Simulation summary

Compound & Space group & System & Theory & Remark & Heat of formation [eV atom⁻¹] & experiment \\
\hline
Sb2S2BrI & Pmn21 & isolated sheet, 1L & PET-OMat-S+D3(BJ) (machine-learned potential) & - & -0.50 & - \\
ordered W0.5Mo0.5Te2 & Cm & - & PBE+D3(BJ) & - & -0.16 & - \\
WRuO4 & Cmmm & - & LDA & doubtful: it includes the strain energy of another functional's geometry & -1.90 & - \\
GeSSe & P3m1 & - & PBE+D3 & doubtful: it includes the strain energy of another functional's geometry & -0.20 & - \\
In4AlSbAs4 & P1 & - & PBE & - & -0.25 & - \\
In8P6AsSb & Cm & - & PBE+D3 & doubtful: it includes the strain energy of another functional's geometry & -0.23 & - \\
SnPtS4 & C2/m & - & PBE+D3(BJ) & - & -0.51 & - \\
Mo3Fe3Ge2 & Pmmm & - & PBEsol & doubtful: it includes the strain energy of another functional's geometry & 0.02 & - \\
cubic KBH4 & F-43m & - & r2SCAN & doubtful: it includes the strain energy of another functional's geometry & -0.45 & formation enthalpy -227 kJ/mol (cubic, 298 K) \\
Ga3AlAs2Bi2 & Pm & - & PBE & - & -0.12 & - \\
Mo2Cr & I4/mmm & - & PET-OMat-S (machine-learned potential) & - & 0.07 & - \\
1T-TiSe2 & P-3m1 & sheet, 1 layer & r2SCAN & doubtful: it includes the strain energy of another functional's geometry & -1.27 & - \\
ordered NbAs0.5P0.5 & Imm2 & - & SCAN & doubtful: it includes the strain energy of another functional's geometry & -0.92 & - \\
LaRhSi3 & I4mm & - & PBE & doubtful: it includes the strain energy of another functional's geometry & -0.83 & - \\
K2H4PN & Pm & - & PBE & - & -0.31 & - \\
Cd2SnS3 & P21/m & - & LDA & doubtful: it includes the strain energy of another functional's geometry & -0.55 & - \\
Cd3HgSe4 & P-43m & - & PET-OMat-S (machine-learned potential) & - & -0.51 & - \\
CoNiSbI & P3m1 & - & PET-OMat-S (machine-learned potential) & - & 0.09 & - \\
TiPtSi2 & Pmn21 & - & PBE & - & -0.61 & - \\
Ti2VN3 & I4/mmm & - & BLYP & doubtful: it includes the strain energy of another functional's geometry & -1.42 & - \\
corundum V2O3 & R-3c & - & RPBE & doubtful: it includes the strain energy of another functional's geometry & -2.08 & formation enthalpy -290 kcal/mol (298 K) \\
In2Ga2PAs2Sb & Pmm2 & - & r2SCAN & doubtful: it includes the strain energy of another functional's geometry & -0.33 & - \\
ordered GaTe0.5Se0.5 & P3m1 & - & r2SCAN+D3(BJ) & doubtful: it includes the strain energy of another functional's geometry & -0.52 & - \\
ordered Mg0.75Zn0.25O & Pm-3m & - & RPBE & - & -2.27 & - \\